Crystal & Symmetry & Method & Energy of mixing from In2Ga2PAs3 and In2Ga2PSb3 in the C2 structure [meV/atom] \\
\hline
triclinic ordered In$_{0.5}$Ga$_{0.5}$P$_{0.25}$Sb$_{0.5}$As$_{0.25}$ & P1 & GGA-PBE & 3.671 \\